DFT results

At the r²SCAN level, Li4Mn3Ga2Te9 in C2, #5 shows a largest atomic moment of 4.27 μB, a magnetisation of 0.28 T, a size of the spin polarisation at Fermi level of 100 % and a lead of parallel spins over the best other order of 39 meV per magnetic atom. At the r2SCAN+U+rVV10 level, CaCu2MnTc4O12 in Immm (remark: the magnetic order is undecided) shows a largest atomic moment of 4.09 μB, a magnetisation of 0.00 T and a lead of parallel spins over the best other order of -189 meV per magnetic atom. At the r²SCAN level, CrHf4N3 in Pbcm, #57 shows a largest atomic moment of 3.60 μB, a magnetisation of 0.00 T, a size of the spin polarisation at Fermi level of 0.00 % and a lead of parallel spins over the best other order of -93 meV per magnetic atom. At the r2SCAN+rVV10 level, NiScAlS4 in P21/m, #11 shows a largest atomic moment of 1.34 μB, a magnetisation of 0.00 T and a lead of parallel spins over the best other order of -70 meV per magnetic atom. According to r2SCAN+U+rVV10, MnRhO2(SeO3) in Pmma, #51 has a largest atomic moment of 3.44 μB, a magnetisation of 0.36 T, a size of the spin polarisation at Fermi level of 68 % and a lead of parallel spins over the best other order of 15 meV per magnetic atom. According to r2SCAN+rVV10, MgCr2S4 in C2/m, #12 has a largest atomic moment of 2.73 μB, a magnetisation of 0.00 T and a lead of parallel spins over the best other order of -8.7 meV per magnetic atom. According to r2SCAN+U, Gd2VO5 in C2/c, #15 has a largest atomic moment of 6.84 μB, a magnetisation of 0.00 T and a lead of parallel spins over the best other order of -4 meV per magnetic atom. According to r²SCAN, Hf6CrMn3Ga2N2 in Imma (remark: the magnetic order is undecided) has a largest atomic moment of 3.39 μB, a magnetisation of 0.00 T and a size of the spin polarisation at Fermi level of 0.00 %. According to r2SCAN+U, BaMnTaO5 in P-1, #2 has a largest atomic moment of 3.37 μB, a magnetisation of 0.00 T and a lead of parallel spins over the best other order of -8 meV per magnetic atom. According to GGA-PBEsol, Cr3CAs in Cmcm has a largest atomic moment of 0.99 μB, a magnetisation of 0.00 T, a size of the spin polarisation at Fermi level of 0.00 % and a lead of parallel spins over the best other order of -54 meV per magnetic atom. According to r²SCAN, Mn4Fe3Se8 in P-3m1, #164 has a largest atomic moment of 4.22 μB, a magnetisation of 0.24 T, a size of the spin polarisation at Fermi level of 100 % and a lead of parallel spins over the best other order of -192 meV per magnetic atom. At the r²SCAN level, Y2FeNi9 in Immm shows a largest atomic moment of 2.96 μB, a magnetisation of 0.44 T, a size of the spin polarisation at Fermi level of 53 % and a lead of parallel spins over the best other order of 29 meV per magnetic atom.